First-principles data

Within r²SCAN+rVV10, Ce3Pd3Bi4 (space group I-43d) is found to have a compressional wave velocity vp of 3.27 km/s, a shear wave velocity of 1.65 km/s and a Debye temperature TD of 188 K.

As measured, FeSe2 (Pnnm) has a Debye temperature of 366 K (calorimetric, near 0 K, from T^3 law). Within optB86b-vdW, marcasite-type FeSe2 (space group Pnnm) is found to have a compressional wave velocity vp of 5.94 km/s, a shear wave velocity of 3.65 km/s and a Debye temperature TD of 469 K.

When CeB6 (Pm-3m) is measured, the Debye temperature is 390 K. cerium hexaboride (space group Pm-3m) was studied in PBEsol, where its compressional wave velocity vp equals 8.28 km/s, its shear wave velocity equals 4.94 km/s and its Debye temperature TD equals 731 K.

CaMn2O4 (space group Pbcm) was studied in PBE+D3, where its compressional wave velocity vp equals 6.53 km/s, its shear wave velocity equals 3.82 km/s and its Debye temperature TD equals 563 K.